MgPb₂S₅Sn (space group Cmc2₁); r2SCAN+rVV10; formation energy relative to the convex hull: 49 meV atom⁻¹; cohesive energy: 3.80 eV/atom; ρ_calc: 5.56 g/cc; ΔH_f (incl. SOC): -0.757 eV/atom
Ta3Se2 (space group Aem2); r2SCAN+rVV10; formation energy relative to the convex hull: 0.0 meV atom⁻¹; cohesive energy: 6.71 eV/atom; ρ_calc: 11.77 g/cc; ΔH_f (incl. SOC): -0.626 eV/atom